amorphous In-Ga-O with In:Ga = 3:1, O atom (bonded to 3 In; 3.18 Å from the defect) at an O vacancy (charge +2; the missing O was bonded to 2 In and 1 Ga; nearest metals In at 2.1 Å, Ga at 2.4 Å, In at 2.8 Å, In at 3.1 Å and In at 3.5 Å) by HSE06 on r2SCAN geometries (remark: such values missed their lab check; a learned potential made the glass; includes a lasting rearrangement of the glass) -> ¹⁷O quadrupole coupling C_Q (eQV_zz/h) 6.73 MHz
non-crystalline In–Ga–Zn oxide with [In]:[Ga]:[Zn] = 2:2:1, O atom (bonded to 2 Ga and 1 Zn at 1.83 to 1.93 Å), pristine, quenched model 6 by r2SCAN meta-GGA (remark: such values missed their lab check; a learned potential made the glass) -> ¹⁷O quadrupole coupling C_Q (eQV_zz/h) 5.78 MHz, electric field gradient asymmetry parameter 0.53